DFT (r2SCAN) predicts that the (11-20) face of ZnGaAsPo (space group P3m1) has a surface energy γ of 0.27 J/m^2.
r2SCAN+rVV10 predicts that MnFeSnSe3 (manganese iron tin selenide) (space group C2/m) has an average volume per atom of 25.6 Å³ per atom.
DFT (r2SCAN) gives SrNb2CS2 (space group P4/mmm) (treated as non-magnetic) a formation enthalpy of -0.86 eV per atom.
DFT (r2SCAN) predicts that Co5AlSi2 (cobalt aluminum silicide) (space group P4/mmm) has a magnetic moment per atom of 0.75 μB per atom.